| crystal | system | theory | remark | ⁷³Ge Fermi contact hyperfine interaction [MHz] | ⁷³Ge axial hyperfine parameter b (defined by A∥ = a + 2b) [MHz] |
|---|---|---|---|---|---|
| rutile GeO₂ | nitrogen-fluorine pair (N_O–F_O), charge +1, spin 1/2, about C2v symmetry, nucleus: Ge with 4 O at 1.81 to 1.89 Å, 1 N at 1.89 Å and 1 F at 2.07 Å, 1.89 Å from the atom with the most spin, mean of 2 alike | PBEsol on HSE06 geometries | the isotropic part lacks core polarization | 20.5 | 0.35 |